Calculated properties

r2SCAN run on BaPdCuAl (R3m) finished: resistivity–mean free path product in the basal plane = 11.69 10⁻¹⁶ Ω m², ρλ figure of merit for c-axis transport = 42.33 10⁻¹⁶ Ω m²
PBEsol run on BaNiSn2Ge (I4mm) finished: resistivity–mean free path product in the basal plane = 18.05 10⁻¹⁶ Ω m², ρλ figure of merit for c-axis transport = 23.50 10⁻¹⁶ Ω m², Poisson's ratio (Voigt–Reuss–Hill average) = 0.250, longitudinal sound speed in the polycrystalline material = 4.137 km/s, aggregate shear-wave velocity V_S = 2.389 km/s, Debye temperature derived from elastic moduli = 277.7 K
PBEsol run on AgPt (P4/nmm) finished: resistivity–mean free path product in the basal plane = 6.499 10⁻¹⁶ Ω m², ρλ figure of merit for c-axis transport = 17.13 10⁻¹⁶ Ω m²
r2SCAN run on VRh2Ir (P4/mmm) finished: resistivity–mean free path product in the basal plane = 9.988 10⁻¹⁶ Ω m², ρλ figure of merit for c-axis transport = 9.695 10⁻¹⁶ Ω m²
PBEsol run on NbPt2Zn3 (P4/mmm) finished: resistivity–mean free path product in the basal plane = 13.57 10⁻¹⁶ Ω m², ρλ figure of merit for c-axis transport = 17.93 10⁻¹⁶ Ω m², Poisson's ratio (Voigt–Reuss–Hill average) = 0.337, longitudinal sound speed in the polycrystalline material = 4.601 km/s, aggregate shear-wave velocity V_S = 2.283 km/s, Debye temperature derived from elastic moduli = 312.8 K
PBEsol run on HfNiSi (I4/mmm) finished: resistivity–mean free path product in the basal plane = 14.09 10⁻¹⁶ Ω m², ρλ figure of merit for c-axis transport = 7.762 10⁻¹⁶ Ω m², Poisson's ratio (Voigt–Reuss–Hill average) = 0.254, longitudinal sound speed in the polycrystalline material = 5.603 km/s, aggregate shear-wave velocity V_S = 3.216 km/s, Debye temperature derived from elastic moduli = 436.7 K
PBEsol run on Ti3TaSn2 (P-3m1) finished: resistivity–mean free path product in the basal plane = 23.34 10⁻¹⁶ Ω m², ρλ figure of merit for c-axis transport = 15.13 10⁻¹⁶ Ω m², Poisson's ratio (Voigt–Reuss–Hill average) = 0.322, longitudinal sound speed in the polycrystalline material = 4.924 km/s, aggregate shear-wave velocity V_S = 2.524 km/s, Debye temperature derived from elastic moduli = 323.0 K
PBEsol run on La2RhPd (P4/mmm) finished: resistivity–mean free path product in the basal plane = 12.01 10⁻¹⁶ Ω m², ρλ figure of merit for c-axis transport = 15.11 10⁻¹⁶ Ω m², Poisson's ratio (Voigt–Reuss–Hill average) = 0.412, longitudinal sound speed in the polycrystalline material = 3.477 km/s, aggregate shear-wave velocity V_S = 1.347 km/s, Debye temperature derived from elastic moduli = 160.4 K
r2SCAN run on AuAg3 (P-6m2) finished: resistivity–mean free path product in the basal plane = 8.078 10⁻¹⁶ Ω m², ρλ figure of merit for c-axis transport = 11.22 10⁻¹⁶ Ω m²
PBEsol run on Nb2AsP (R3m) finished: resistivity–mean free path product in the basal plane = 10.47 10⁻¹⁶ Ω m², Poisson's ratio (Voigt–Reuss–Hill average) = 0.316, longitudinal sound speed in the polycrystalline material = 6.086 km/s, aggregate shear-wave velocity V_S = 3.159 km/s, Debye temperature derived from elastic moduli = 412.4 K
PBEsol run on La2Ru2GeSi (P4mm) finished: resistivity–mean free path product in the basal plane = 17.10 10⁻¹⁶ Ω m², ρλ figure of merit for c-axis transport = 12.41 10⁻¹⁶ Ω m², Poisson's ratio (Voigt–Reuss–Hill average) = 0.284, longitudinal sound speed in the polycrystalline material = 4.176 km/s, aggregate shear-wave velocity V_S = 2.291 km/s, Debye temperature derived from elastic moduli = 275.3 K
PBEsol run on LaRuRhAs2 (I-4m2) finished: resistivity–mean free path product in the basal plane = 18.91 10⁻¹⁶ Ω m², ρλ figure of merit for c-axis transport = 16.08 10⁻¹⁶ Ω m², Poisson's ratio (Voigt–Reuss–Hill average) = 0.310, longitudinal sound speed in the polycrystalline material = 4.503 km/s, aggregate shear-wave velocity V_S = 2.364 km/s, Debye temperature derived from elastic moduli = 297.3 K
PBEsol run on Ta2NbWC2 (P3m1) finished: resistivity–mean free path product in the basal plane = 14.35 10⁻¹⁶ Ω m², ρλ figure of merit for c-axis transport = 13.20 10⁻¹⁶ Ω m², Poisson's ratio (Voigt–Reuss–Hill average) = 0.272, longitudinal sound speed in the polycrystalline material = 5.868 km/s, aggregate shear-wave velocity V_S = 3.282 km/s, Debye temperature derived from elastic moduli = 459.0 K
r2SCAN run on BaMgAuAg (R3m) finished: resistivity–mean free path product in the basal plane = 13.39 10⁻¹⁶ Ω m², ρλ figure of merit for c-axis transport = 23.68 10⁻¹⁶ Ω m²
r2SCAN run on rock-salt zirconium mononitride (Fm-3m), under uniaxial strain of +3% in the [111] direction, other dimensions fixed finished: resistivity–mean free path product in the basal plane = 7.087 10⁻¹⁶ Ω m², ρλ figure of merit for c-axis transport = 6.994 10⁻¹⁶ Ω m², E_strained − E_unstrained = 14.22 meV per atom, σ_uniaxial (tensile > 0) = 12.31 GPa
r2SCAN run on RuIr3 (I4/mmm) finished: resistivity–mean free path product in the basal plane = 3.909 10⁻¹⁶ Ω m², ρλ figure of merit for c-axis transport = 4.197 10⁻¹⁶ Ω m²
PBEsol run on CaAg3Si2 (P6/mmm) finished: resistivity–mean free path product in the basal plane = 12.06 10⁻¹⁶ Ω m², ρλ figure of merit for c-axis transport = 12.02 10⁻¹⁶ Ω m², Poisson's ratio (Voigt–Reuss–Hill average) = 0.341, longitudinal sound speed in the polycrystalline material = 4.486 km/s, aggregate shear-wave velocity V_S = 2.204 km/s, Debye temperature derived from elastic moduli = 277.6 K
r2SCAN+D3(BJ) run on YZrO2 (P4/mmm) finished: resistivity–mean free path product in the basal plane = 7.472 10⁻¹⁶ Ω m², ρλ figure of merit for c-axis transport = 9.104 10⁻¹⁶ Ω m²
r2SCAN run on MgY2Zn (P4/mmm) finished: resistivity–mean free path product in the basal plane = 19.87 10⁻¹⁶ Ω m², ρλ figure of merit for c-axis transport = 12.35 10⁻¹⁶ Ω m²
PBEsol run on VAgGa (P4/nmm) finished: resistivity–mean free path product in the basal plane = 9.471 10⁻¹⁶ Ω m², ρλ figure of merit for c-axis transport = 102.9 10⁻¹⁶ Ω m², Poisson's ratio (Voigt–Reuss–Hill average) = 0.317, longitudinal sound speed in the polycrystalline material = 5.000 km/s, aggregate shear-wave velocity V_S = 2.591 km/s, Debye temperature derived from elastic moduli = 351.7 K
r2SCAN run on hafnium monosulfide (P63/mmc) finished: resistivity–mean free path product in the basal plane = 19.93 10⁻¹⁶ Ω m², ρλ figure of merit for c-axis transport = 23.33 10⁻¹⁶ Ω m²
AM05 run on copper (Fm-3m), under uniaxial strain of +2% in the [001] direction, other dimensions fixed finished: resistivity–mean free path product in the basal plane = 6.619 10⁻¹⁶ Ω m², ρλ figure of merit for c-axis transport = 6.581 10⁻¹⁶ Ω m², E_strained − E_unstrained = 2.238 meV per atom, σ_uniaxial (tensile > 0) = 3.732 GPa
PBEsol run on LaHfP2 (R-3m), constrained to the SrHfP2 lattice finished: resistivity–mean free path product in the basal plane = 14.80 10⁻¹⁶ Ω m², ρλ figure of merit for c-axis transport = 17.52 10⁻¹⁶ Ω m²
r2SCAN run on LuZrPSe (R3m) finished: resistivity–mean free path product in the basal plane = 36.76 10⁻¹⁶ Ω m², ρλ figure of merit for c-axis transport = 86.43 10⁻¹⁶ Ω m²